Computed values

formula	space group	method	result
cubic AgCl8Na6	Fm-3m	r2SCAN	net spin moment 0.07 μB per atom
orthorhombic BeNiTa	Imma	r2SCAN	maximum on-site magnetic moment 0.39 Bohr magnetons; saturation magnetization 0.27 T; magnitude of the spin polarisation P at the Fermi energy 12 %; E(lowest non-FM order) − E(FM) 12 meV per magnetic atom
tetragonal FeMn2Si	P4/nmm	r2SCAN	cell volume per atom 11.9 Å3/atom
trigonal C2PtRb2	P-3m1	PBEsol, Reuss's bound at 300 K	B_R (300 K, PBEsol) 24.7 GPa